Simulation summary

WO3 in P21/c, In on W's site by r²SCAN with HSE06 band edges (remark: the host's gap is unsure; the carriers probably lie mostly on the host's atoms) => transition level above valence band (+1/0) 1.31 eV, transition level below conduction band (+1/0) 1.79 eV